{"compound": "magnesium sulfate", "space_group": "I41/amd, no. 141", "method": "r2SCAN shifted to the HSE06 gap", "absorption threshold for vertical transitions at α = 1 μm⁻¹ [eV]": 9.04, "computed energy difference ΔE (absorption onset minus band gap) [eV]": 1.10, "absorption threshold for vertical transitions at α = 10 μm⁻¹ [eV]": 9.75, "direct absorption coefficient at 589 nm [per μm]": 0.00, "ideal PCE at 0.5 μm absorber thickness (direct transitions only) [%]": 0.0}
{"compound": "Na2InAlS4", "space_group": "I-4", "method": "r2SCAN+rVV10 shifted to the HSE06 gap", "absorption threshold for vertical transitions at α = 1 μm⁻¹ [eV]": 3.86, "computed energy difference ΔE (absorption onset minus band gap) [eV]": 0.09, "absorption threshold for vertical transitions at α = 10 μm⁻¹ [eV]": 4.60, "direct absorption coefficient at 589 nm [per μm]": 0.00, "ideal PCE at 0.5 μm absorber thickness (direct transitions only) [%]": 0.2}
{"compound": "VY2O5", "space_group": "C2/c, no. 15", "method": "r2SCAN+U shifted to the HSE06 gap", "absorption threshold for vertical transitions at α = 1 μm⁻¹ [eV]": 2.87, "computed energy difference ΔE (absorption onset minus band gap) [eV]": 0.09, "absorption threshold for vertical transitions at α = 10 μm⁻¹ [eV]": 5.66, "direct absorption coefficient at 589 nm [per μm]": 0.00, "ideal PCE at 0.5 μm absorber thickness (direct transitions only) [%]": 2.7}
{"compound": "PdCuRbF5", "space_group": "Pnma, no. 62", "method": "r2SCAN shifted to the HSE06 gap", "absorption threshold for vertical transitions at α = 1 μm⁻¹ [eV]": 3.10, "computed energy difference ΔE (absorption onset minus band gap) [eV]": 0.05, "absorption threshold for vertical transitions at α = 10 μm⁻¹ [eV]": 3.96, "direct absorption coefficient at 589 nm [per μm]": 0.00, "ideal PCE at 0.5 μm absorber thickness (direct transitions only) [%]": 3.1}